DFT results

compound & space group & case & theory & remark & ΔE$_{sub}$ [eV] \\
\hline
Cu2C3S3 & P-1 & Mg substituting for S (site 1 of 3), 1 in 12 & N12 & doubtful: it includes the strain energy of another functional's geometry & 0.98 \\
Sr$_6$SeTe$_5$ & C2/m & I on the Te site (site 1 of 3), 1 in 15 & PBEsol & doubtful & 0.22 \\
gamma-Ti3O5 & C2/c & P substituting for O (site 1 of 3), 1 in 20 & SevenNet-l3i5 (machine-learned potential) & - & 5.27 \\
ordered HfGe$_{0.5}$Si$_{0.5}$O$_4$ & Cmm2 & vanadium on the Si site, 1 in 4 & PBEsol & - & 0.72 \\
Zr$_3$PdCu$_2$Al$_3$ & P$\bar{6}$2m & Ag on the Cu site, 1 in 12 & HSE06 & - & 0.62 \\
Si$_3$C & P$\bar{6}$m2 & N on the C site, 1 in 8 & PBEsol & - & -0.38 \\
orthorhombic Cu$_3$AsS$_4$ & - & Ni on the Cu site (site 1 of 2), 1 in 12 & PET-OMat-S (machine-learned potential) & - & 0.17 \\
A15 Mo$_3$Si & - & vanadium on the Si site, 1 in 8 & r2SCAN & - & 1.53 \\